DFT results

Within DFT-r2SCAN, MgEu$_3$Se$_2$Te$_2$ [R3m] is found to have a formation energy of -1.88 eV atom⁻¹.